Task: estimate the MACE-MPA-0 (machine-learned potential) result for BiSn2ScO6 [P4/mmm, #123] (remark: without LO-TO splitting).
Answer: highest optical phonon frequency at Γ 662 1/cm

Task: estimate the GGA-PBEsol result for ordered Hg0.5Zn0.5Se [P3m1, #156] (P3m1 ordering, 12% unlike pairs).
Answer: enthalpy of formation -0.40 eV per atom

Task: estimate the GGA-PBE result for Ga2InAs3 [Imm2, #44].
Answer: enthalpy of formation -0.30 eV per atom

Task: estimate the PW91 result for WMo2N3 [P-6m2] (remark: doubtful: it includes the strain energy of another functional's geometry).
Answer: enthalpy of formation -0.36 eV per atom